Calculated properties

Q: What does PBEsol give for Al₄PAs₂Sb in P4̄m2?
A: The conduction-band effective mass is 0.29 m_e.

Task: estimate the LDA result for AlBAs2 in P-4m2 (+0.8% uniaxial strain along [001]).
Answer: volume 17.6 Å^3/atom

Task: estimate the GAM result for In₄AlAs₂NSb₂ in Cm (remark: doubtful: it includes the strain energy of another functional's geometry).
Answer: enthalpy of formation 0.25 eV/atom

Task: estimate the LDA result for BaSrBi₂O₂Se₃ in Cm.
Answer: mh* (harmonic average over directions) 0.414 m_e and formation energy referenced to the C2/m phases of Sr₂Bi₂O₂Se₃ and Ba₂Bi₂O₂Se₃ 4.080 meV per atom

Q: What does LDA give for HfZrGe₂ in P4/mmm?
A: The elastic stiffness coefficient c13 is 37.87 GPa, the elastic stiffness coefficient c33 is 315.6 GPa, the elastic stiffness coefficient c44 is 25.05 GPa, the Poisson's ratio (Voigt–Reuss–Hill average) is 0.318, the aggregate compressional wave velocity VP is 4.726 km s⁻¹ and the transverse sound velocity vt of the polycrystalline aggregate is 2.440 km s⁻¹.

Task: estimate the HSE06 result for Sn₂GeSi in P4̄m2 ((001)-plane biaxial strain: -1.5%).
Answer: calculated minimum direct band gap 0.708 eV

Q: What does r2SCAN give for In2Al2As3Bi in Amm2?
A: The ρ is 5.373 g/cm3, the mean NN distance is 2.562 angstrom, the lattice constant a is 4.253 angstrom, the lattice parameter b is 8.597 angstrom, the c is 12.13 angstrom and the average distance from the Bi site to its 4 nearest neighbors is 2.745 angstrom.

Task: estimate the SG4 result for MgYAl₄ in Immm.
Answer: DOS within ~0.2 eV of EF 0.366 states/eV per atom